DFT results

GGA-PBEsol run on Nb3 cluster on defective freestanding 1L-MoS2, with 1 of every 16 top-face S atoms missing, lowest-energy structure found, unreacted with the surface (remark: the same calculation in r2SCAN+rVV10 missed its lab check; each separated part has a vacancy of its own; rests on an intact structure that is metastable against reacting with the surface; the flat form isn't level) finished: binding energy per atom relative to isolated adatoms (positive = bound) = -0.48 eV, energy required to detach a single atom from the cluster onto the bare surface as an isolated adatom = -1.00 eV
TASK run on interstitial O near the interface of SiO2 on the polar faces of GaN, 0.1 Å into the GaN from interface 1, the Ga face, (0001), of GaN against SiO2, bonded to 2 Si at charge 0, bonded to 2 Ga at charge -2 (remark: one site in one model; the defect moves or rebonds away from this site; the same calculation in HSE06 missed its lab check) finished: 0/-1 trap level above the GaN valence band edge = 1.01 eV